Simulation summary

With PBEsol+U, we obtain for Bi2 O8 Sb1 V1 (P-1, triclinic) (remark: doubtful: it includes the strain energy of another functional's geometry) a formation energy referenced to the C2/c phases of BiSbO<sub>4</sub> and BiVO<sub>4</sub> of 8.153 meV atom⁻¹.